Crystal, Symmetry, Method, Result
rhombohedral tin bismuth antimonide Sn4Bi2Sb, #166, r2SCAN+rVV10, (ρλ)_max (worst transport axis) 21.2 ×10⁻¹⁶ Ω m²
trigonal NaMn(SCN)3·3H2O, #147, r2SCAN+rVV10, C11 38.9 GPa; C12 20.3 GPa; C13 11.1 GPa; C33 24.8 GPa; C44 8.5 GPa; C14 3.6 GPa